Simulation summary

Crystal & Space group & Theory & Shear elastic modulus [GPa] & Young's modulus E [GPa] & Poisson coefficient & Crystal density [g cm⁻³] & Bulk modulus (K) [GPa] & Universal anisotropy index A^U \\
\hline
copper indium zirconium sulfide CuInZrS3 & P21/m, no. 11 & r2SCAN & 23.1 & 58.2 & 0.26 & 4.58 & 38.3 & 1.1 \\
V6ZnGa2 intermetallic & P-1, no. 2 & r2SCAN & 68.5 & 173 & 0.26 & 6.77 & 118 & 1.1 \\